With r2SCAN+rVV10, we obtain for tantalum monosulfide (I4₁md) a shear modulus of 107 GPa and a Young's modulus of 276 GPa.
Calculations on AlO₄ScZn (P2/m) with a search for surface states (r2SCAN) yield a theoretical part of the gap that surface states fill of 0.04 eV, a theoretical reach of filled surface states into the gap of 0.00 eV and a theoretical reach of empty surface states into the gap of 0.04 eV.